First-principles data

crystal & case & functional & remark & energy of the initial state relative to the neutral dangling bond alone, H2 in the gas and a hole at the valence edge of GaAs [eV] & energy of the transition state relative to the neutral dangling bond alone, H2 in the gas and a hole at the valence edge of GaAs [eV] & energy of the final state relative to the neutral dangling bond alone, H2 in the gas and a hole at the valence edge of GaAs [eV] \\
\hline
a Ga dangling bond (backed by three As) near the interface of HfO2 on GaAs(110) & 1.0 Å into the GaAs from interface 1, the upper (110) face of GaAs against HfO2, total charge +1, reaction: Ga-H + H in a bond of the channel → bare Ga + H2 & DFT (r2SCAN) & one path at one site in one model; the bonds that change differ from those named; not checked against measurements & -0.45 & 0.04 & -0.66 \\